First-principles data

formula, case, theory, remark, result
C at an interstitial site near the interface between (11̄00)-oriented 4H-SiC and its SiO₂ overlayer, "in amorphous SiO₂, 1.0 Å from interface 2, coordinated by 1 C and 3 Si in charge state +2 and by 1 C and 2 Si in charge state -2", DFT-HSE06, one site in one model, "net spin magnetic moment in charge state -1 1 Bohr magnetons; C–O bond length, the shortest bond of the C atom, in charge state -1 1.315 Å; partial charge of the carbon atom from intrinsic atomic orbitals, charge state -1 -0.17 e; Hirshfeld spin population of the most spin-polarized atom, C, charge state -1 0.42 Bohr magnetons"
In_Hf point defect close to the interface of amorphous HfO₂ on amorphous InGaZnO₄, "within a-HfO₂, 1.5 Å beyond interface 1, first shell of 6 O", DFT-HSE06, one site in one model, "net spin magnetic moment in charge state +1 0.00 Bohr magnetons; In–O bond length, the shortest bond of the In atom, in charge state +1 2.077 Å; partial charge of the indium atom from intrinsic atomic orbitals, charge state +1 1.16 e"
lone HCl molecule on free-standing monolayer 1H-MoS₂ with one Mo and its full shell of six S neighbours removed, "dissociated, with chemical bonding to the sheet", rev-vdW-DF2 on r2SCAN+rVV10 geometries, "one such state, which may not be the lowest", total magnetic moment 2 Bohr magnetons
O interstitial near the interface of SiO₂ and Si₀.₇₅Ge₀.₂₅(001) strained to Si, "3.7 Å from interface 2 on the a-SiO₂ side, q = 0: 1 O + 1 Si neighbours, q = -2: 2 Si neighbours", DFT-HSE06, one site in one model, "net spin magnetic moment in charge state 0 0.00 Bohr magnetons; shortest bond length of the O atom, to O, charge state 0 1.451 Å; partial charge of the oxygen atom from intrinsic atomic orbitals, charge state 0 -0.50 e"
"vacant As site close to the coherent, pseudomorphic In₀.₅Al₀.₅As/In₀.₅Ga₀.₅As(001) interface", "distance into In₀.₅Al₀.₅As from interface 2: 8.1 Å, first coordination shell of 2 Al and 2 In", DFT-HSE06, one site in one model, "net spin magnetic moment in charge state +1 0.00 Bohr magnetons; shortest distance between In atoms on opposite sides of the vacancy, charge state +1 3.08 Å"
interstitial O near the interface of amorphous HfO2 on monolayer MoS2, "0.1 Å into the monolayer MoS2 from interface 2, bonded to 3 Hf at charge +2, bonded to 3 Hf at charge -2", HSE06+D3(BJ), one site in one model; its depth differs with its charge, "net spin magnetic moment in charge state -1 1 Bohr magnetons; O–Hf bond length, the shortest bond of the O atom, in charge state -1 2.116 Å; partial charge of the oxygen atom from intrinsic atomic orbitals, charge state -1 -0.69 e; Hirshfeld spin population of the most spin-polarized atom, O, charge state -1 0.67 Bohr magnetons"
"an extra Ge atom in hydrogenated amorphous silicon, with 10% H", "charge +2, mean over cells' lowest sites", DFT-r2SCAN, a learned potential made the glass; charge or spin leaves the guest in some cells, net spin moment 0.0 Bohr magnetons
V_O + 2H defect close to the orthorhombic Hf₀.₅Zr₀.₅O₂(100)/amorphous SiO₂ interface, "at a depth of 3.0 Å in orthorhombic Hf₀.₅Zr₀.₅O₂, measured from interface 1", DFT-HSE06, one site in one model, net spin magnetic moment in charge state -2 0.00 Bohr magnetons
H interstitial near the o-HfO₂(100)/a-Al₂O₃ interface, "6.3 Å into orthorhombic HfO₂ from interface 2, bonded to 1 O in charge state +1 and to 2 Hf in charge state -1", DFT-HSE06, one site in one model; its depth differs with its charge, "net spin magnetic moment in charge state +1 0.00 Bohr magnetons; H–O bond length, the shortest bond of the H atom, in charge state +1 0.966 Å; partial charge of the hydrogen atom from intrinsic atomic orbitals, charge state +1 0.36 e"
interstitial N atom in the vicinity of the SiO₂/Si₃N₄ interface, "d = 1.2 Å from interface 1 into a-SiO₂, bonding: 1 N (q = +3), 3 Si (q = -3)", DFT-HSE06, one site in one model; its rebonding leaves an atom further out short of a bond, "net spin magnetic moment in charge state +2 1 Bohr magnetons; shortest bond length of the N atom, to N, charge state +2 1.177 Å; partial charge of the nitrogen atom from intrinsic atomic orbitals, charge state +2 0.07 e; Hirshfeld spin population of the most spin-polarized atom, N, charge state +2 0.67 Bohr magnetons"
Al on Si's site near the interface of SiO2 on Si(001) (model 3), "within a-SiO₂, 1.6 Å beyond interface 2, first shell of 4 O", DFT-HSE06, one site in one model, "net spin magnetic moment in charge state -1 0.00 Bohr magnetons; Al–O bond length, the shortest bond of the Al atom, in charge state -1 1.726 Å; partial charge of the aluminum atom from intrinsic atomic orbitals, charge state -1 1.38 e"
Se-substituted N dangling bond with two Si back-bonds near the Si₃N₄/polar Al₀.₂₅Ga₀.₇₅N interfaces, "a-Si₃N₄/Al₀.₂₅Ga₀.₇₅N(0001̄) N-face, interface 2, 1.8 Å into the a-Si₃N₄", DFT-HSE06, one site in one model, "net spin magnetic moment in charge state +1 1 Bohr magnetons; Se–Si bond length, the shortest bond of the Se atom, in charge state +1 2.271 Å; partial charge of the selenium atom from intrinsic atomic orbitals, charge state +1 -0.22 e; Hirshfeld spin population of the most spin-polarized atom, N, charge state +1 0.64 Bohr magnetons"
regular As-As bond with added H and OH near the interface of Al2O3 on As-terminated In0.5Ga0.5As(001), "at a depth of 1.2 Å in In₀.₅Ga₀.₅As, measured from interface 1 between its upper As-terminated (001) face and Al₂O₃", DFT-HSE06, one site in one model, net spin magnetic moment in charge state 0 0.00 Bohr magnetons
free-standing 1T-HfS₂ monolayer with Zn at the Hf site, -, DFT-HSE06, "such sites, shapes and spins missed their lab check", "total spin magnetization for charge state +2 0.0 Bohr magnetons; shortest Zn–S interatomic distance at charge +2 2.25 Å; q_Bader(Zn), charge state +2 0.91 e; total spin magnetization for charge state +1 1 Bohr magnetons; shortest Zn–S interatomic distance at charge +1 2.27 Å; q_Bader(Zn), charge state +1 0.93 e"
a Si vacancy near the interface of HfO2/SiO2 on Si(001), "4.4 Å into the Si from interface 1, the upper (001) face of Si against SiO2, at a site bonded to 4 Si", DFT-HSE06, one site in one model, "net spin magnetic moment in charge state -1 1 Bohr magnetons; shortest distance between Si atoms on opposite sides of the vacancy, charge state -1 2.72 Å; Hirshfeld spin population of the most spin-polarized atom, Si, charge state -1 0.48 Bohr magnetons"
Pt on Si's site near the interface of pseudomorphic Si0.75Ge0.25 on Si(001), "1.9 Å on the Si side of interface 1, site bonded to 4 Si atoms", DFT-HSE06, one site in one model, "net spin magnetic moment in charge state 0 0.00 Bohr magnetons; Pt–Si bond length, the shortest bond of the Pt atom, in charge state 0 2.329 Å; partial charge of the platinum atom from intrinsic atomic orbitals, charge state 0 0.28 e"
V_N–2F complex near the interface of SiO₂ on the polar Al₀.₂₅Ga₀.₇₅N faces, "within Al₀.₂₅Ga₀.₇₅N at 1.3 Å from interface 1, formed by SiO₂ and the metal-polar (0001) surface of Al₀.₂₅Ga₀.₇₅N", DFT-HSE06, one site in one model, "net spin magnetic moment in charge state 0 1 Bohr magnetons; Hirshfeld spin population of the most spin-polarized atom, Ga, charge state 0 0.54 Bohr magnetons"
near-interface N vacancy complexed with 2 F atoms at Al₂O₃/Al₀.₂₅Ga₀.₇₅N(0001), "1.5 Å deep in Al₀.₂₅Ga₀.₇₅N, interface 1, Ga-face (0001) Al₀.₂₅Ga₀.₇₅N/Al₂O₃", DFT-HSE06, one site in one model, net spin magnetic moment in charge state +1 0.00 Bohr magnetons
Ga_Hf point defect close to the interface of amorphous HfO₂ on amorphous In₃GaZn₂O₈, "within a-HfO₂, 0.7 Å beyond interface 2, first shell of 8 O", DFT-HSE06, one site in one model, "net spin magnetic moment in charge state -1 0.00 Bohr magnetons; Ga–O bond length, the shortest bond of the Ga atom, in charge state -1 1.880 Å; partial charge of the gallium atom from intrinsic atomic orbitals, charge state -1 1.02 e"
interstitial O near the interface of amorphous Al2O3 on amorphous InGa3Zn2O8, "5.8 Å into the amorphous InGa3Zn2O8 from interface 1, bonded to 1 O at charge +2, bonded to 1 Ga + 2 In + 1 Zn at charge -2", DFT-HSE06, one site in one model; the defect moves or rebonds away from this site; its depth differs with its charge, "net spin magnetic moment in charge state -1 1 Bohr magnetons; O–Ga bond length, the shortest bond of the O atom, in charge state -1 1.917 Å; partial charge of the oxygen atom from intrinsic atomic orbitals, charge state -1 -0.90 e; Hirshfeld spin population of the most spin-polarized atom, O, charge state -1 0.84 Bohr magnetons"
one F atom on free-standing graphene with a divacancy rebuilt as three pentagons and three heptagons, at the transition state for passing through, RPBE-D3(0) on r2SCAN+rVV10 geometries, bonds of the sheet break open; the spin state depends on the k-mesh, total magnetic moment 0.00 Bohr magnetons
an N vacancy near the interface of Si3N4 on GaN(1-100), "0.5 Å into the GaN from interface 2, at a site bonded to 3 Ga + 1 Si", DFT-HSE06, one site in one model, "net spin magnetic moment in charge state +2 1 Bohr magnetons; shortest distance between Ga atoms on opposite sides of the vacancy, charge state +2 3.11 Å; Hirshfeld spin population of the most spin-polarized atom, Ga, charge state +2 0.21 Bohr magnetons"
V_O–H complex near the a-HfO₂/a-SiO₂ interface, 0.8 Å into the a-SiO₂ from interface 1, DFT-HSE06, one site in one model, "net spin magnetic moment in charge state -1 0.00 Bohr magnetons; H–Si bond length, the shortest bond of the H atom, in charge state -1 1.456 Å; partial charge of the hydrogen atom from intrinsic atomic orbitals, charge state -1 -0.15 e"
O vacancy decorated with NH near the interface of amorphous Al₂O₃ on amorphous InGaZnO₄, 1.5 Å into the a-InGaZnO₄ from interface 1, DFT-HSE06, one site in one model; the passivant doesn't stay bonded at the defect, "net spin magnetic moment in charge state +5 1 Bohr magnetons; Hirshfeld spin population of the most spin-polarized atom, N, charge state +5 0.55 Bohr magnetons"
In vacancy with 3 added H atoms near the amorphous HfO₂/amorphous In₂O₃ interface, 3.0 Å into the a-In₂O₃ from interface 1, DFT-HSE06, one site in one model, net spin magnetic moment in charge state +2 0.00 Bohr magnetons
P vacancy near the pseudomorphic In₀.₅Ga₀.₅As/InP(001) interface, "8.2 Å inside the InP layer from interface no. 1, 4-fold In coordination", DFT-HSE06, one site in one model, "net spin magnetic moment in charge state 0 1 Bohr magnetons; shortest distance between In atoms on opposite sides of the vacancy, charge state 0 3.30 Å; Hirshfeld spin population of the most spin-polarized atom, In, charge state 0 0.24 Bohr magnetons"
V_N–H complex near the SiO₂/polar GaN interface, "3.9 Å deep in GaN, interface 1, Ga-face (0001) GaN/SiO₂", DFT-HSE06, one site in one model; the passivant doesn't stay bonded at the defect, "net spin magnetic moment in charge state +2 0.00 Bohr magnetons; partial charge of the hydrogen atom from intrinsic atomic orbitals, charge state +2 -0.17 e"
interstitial O near the interface of amorphous ZrO2 on amorphous Al2O3, "5.5 Å into the amorphous Al2O3 from interface 1, bonded to 2 Al + 1 O at charge 0, bonded to 4 Al at charge -2", DFT-HSE06, one site in one model, "net spin magnetic moment in charge state -1 1 Bohr magnetons; O–Al bond length, the shortest bond of the O atom, in charge state -1 1.789 Å; partial charge of the oxygen atom from intrinsic atomic orbitals, charge state -1 -0.73 e; Hirshfeld spin population of the most spin-polarized atom, O, charge state -1 0.57 Bohr magnetons"
As vacancy with added H near the interface of Al₂O₃ on GaAs(001) terminated by arsenic, "at a depth of 0.7 Å in GaAs, measured from interface 1 between its upper As-terminated (001) face and Al₂O₃", DFT-HSE06, one site in one model; its depth differs with its charge, "net spin magnetic moment in charge state -1 1 Bohr magnetons; H–Al bond length, the shortest bond of the H atom, in charge state -1 1.650 Å; partial charge of the hydrogen atom from intrinsic atomic orbitals, charge state -1 -0.23 e; Hirshfeld spin population of the most spin-polarized atom, As, charge state -1 0.63 Bohr magnetons"
oxygen interstitial close to the amorphous HfO₂/amorphous InGaZn₄O₇ interface, "position 0.1 Å into a-InGaZn₄O₇ from interface 2, 2 O nearest neighbours at charge +2, 1 Ga + 1 Hf + 1 Zn nearest neighbours at charge -2", DFT-HSE06, one site in one model, "net spin magnetic moment in charge state 0 0.00 Bohr magnetons; shortest bond length of the O atom, to O, charge state 0 1.451 Å; partial charge of the oxygen atom from intrinsic atomic orbitals, charge state 0 -0.56 e"
Si_db + Br (site back-bonded to three Si) near the interface of a HfO₂ film on a Si(001) substrate, "0.6 Å deep in Si, interface 1, top HfO₂/Si(001) interface", DFT-HSE06, one site in one model, "net spin magnetic moment in charge state 0 0.00 Bohr magnetons; Br–Si bond length, the shortest bond of the Br atom, in charge state 0 2.249 Å; partial charge of the bromine atom from intrinsic atomic orbitals, charge state 0 -0.14 e"
near-interfacial O vacancy in the am-Al₂O₃/ZnO(112̄0) heterostructure, "within a-Al₂O₃, 4.2 Å beyond interface 2, first shell of 3 Al", DFT-HSE06, one site in one model, "net spin magnetic moment in charge state +2 0.00 Bohr magnetons; shortest distance between Al atoms on opposite sides of the vacancy, charge state +2 3.24 Å"